Al$_{2}$Zn$_{2}$Mg$_{7}$ (space group C2/m, monoclinic)
functional: DFT-r2SCAN
heat of formation: 0.00 eV/atom

UK$_{2}$I$_{8}$ (space group C2/m, monoclinic)
functional: r²SCAN+rVV10
heat of formation: -1.07 eV/atom

Sr2Cu2SbAs (space group P-6m2)
functional: DFT-r2SCAN
heat of formation: -0.87 eV/atom

ScTmLi$_{2}$Se$_{4}$ (space group P2/m, monoclinic)
functional: DFT-r2SCAN
heat of formation: -1.89 eV/atom

Ba2RhAu (space group P21/m)
functional: DFT-r2SCAN
heat of formation: -0.48 eV/atom

BeLi₂O₄Pb (space group I-4)
functional: DFT-r2SCAN
heat of formation: -1.87 eV/atom

Sn$_{3}$InCa$_{3}$ (space group C2/m, monoclinic)
functional: DFT-r2SCAN
heat of formation: -0.64 eV/atom

ZnAg$_{5}$Mg$_{6}$ (space group P2/m, monoclinic)
functional: DFT-r2SCAN
heat of formation: -0.19 eV/atom

Sc$_{8}$C$_{3}$ON$_{3}$ (space group R-3m, rhombohedral)
functional: DFT-r2SCAN
heat of formation: -1.55 eV/atom

CaRb$_{3}$As$_{2}$O$_{6}$ (space group P-3m1, trigonal)
functional: DFT-r2SCAN
heat of formation: -1.93 eV/atom

Sn$_{2}$AgPt$_{9}$ (space group P4/mmm, tetragonal)
functional: DFT-r2SCAN
heat of formation: -0.24 eV/atom

K$_{2}$PdS$_{4}$C$_{4}$N$_{4}$ (space group P2$_{1}$/c, monoclinic)
functional: DFT-r2SCAN
heat of formation: -0.19 eV/atom

Cu$_{4}$Ni$_{2}$Y (space group I4/mmm, tetragonal)
functional: DFT-r2SCAN
heat of formation: -0.14 eV/atom

Cs2Na2ZrTe4 (space group C222)
functional: r²SCAN+rVV10
heat of formation: -1.18 eV/atom

Y$_{3}$Se$_{4}$O$_{12}$F (space group P6$_{3}$, hexagonal)
functional: DFT-r2SCAN
heat of formation: -2.21 eV/atom

Tl3AlCl6 (space group Cmc21)
functional: r²SCAN+rVV10
heat of formation: -1.46 eV/atom